Simulation summary

tetragonal Sr2HfTiO6 in I4/m / DFT (PBE) (remark: doubtful: the cell and its end members may not have kept one structure) / energy of mixing from SrTiO3 and SrHfO3 in the I4/mcm structure: 9.051 meV/atom